{"formula": "Zn₂Pt₃Hf₃", "sg": "P6₃/mcm, hexagonal", "xc": "r2SCAN", "modulus of the zinc nuclear quadrupole coupling e²Qq/h [MHz]": 0.928, "frequency of the uppermost Zn NQR line [MHz]": 0.279}
{"formula": "GaCuP₂Cl₄", "sg": "Ccce, orthorhombic", "xc": "r²SCAN+rVV10", "E_f [eV atom⁻¹]": -0.88}